First-principles data

formula; symmetry; case; method; remark; result
monoclinic O₂Zr; -; (Sr_Zr + Si_Zr) complex, charge -1, spin 1/2, about C1 symmetry, nucleus: O with 1 O at 2.11 Å and 3 Zr at 2.17 to 2.27 Å, with the most spin; r2SCAN on HSE06 geometries; "this charge is never the stable one; in a test radical the isotropic part was over 25% off the all-electron value"; "isotropic ¹⁷O HFCC -105 MHz; electron–nuclear dipolar coupling constant T for ¹⁷O (A∥ = A_iso + 2T) -101 MHz"
corundum (Al₂O₃); -; (Si_Al + Cl_O) complex, charge +1, spin 1/2, about C1 symmetry, nucleus: O with 1 Si at 1.68 Å and 3 Al at 1.88 to 2.12 Å, 1.68 Å from the atom with the most spin; DD-PBE0 on HSE06 geometries; this charge is never the stable one; "isotropic ¹⁷O HFCC -93.1 MHz; electron–nuclear dipolar coupling constant T for ¹⁷O (A∥ = A_iso + 2T) -8.65 MHz; ¹⁷O quadrupolar coupling constant C_Q -2.84 MHz; integrated spin magnetization in the atom's Voronoi volume 0.055 electrons"
HfO₂; Pca2₁; W_Hf center, charge -1, spin 3/2, about C1 symmetry, nucleus: O with 3 Hf at 2.10 to 2.23 Å and 1 W at 2.23 Å, 2.23 Å from the atom with the most spin; PBEsol on HSE06 geometries; the electron may be partly the host's own; "isotropic ¹⁷O HFCC -3.54 MHz; electron–nuclear dipolar coupling constant T for ¹⁷O (A∥ = A_iso + 2T) 1.40 MHz; ¹⁷O quadrupolar coupling constant C_Q -1.77 MHz; integrated spin magnetization in the atom's Voronoi volume 0.078 electrons"